Calculated properties

At the HSE06 level, Mn on B's site in BN in F-43m (charge -1, spin 5/2, about Td symmetry) shows a net spin magnetization summed over all B sites of 0.25 electrons, a net spin magnetization summed over all Mn sites of 4.21 electrons and a net spin magnetization summed over all N sites of 0.54 electrons.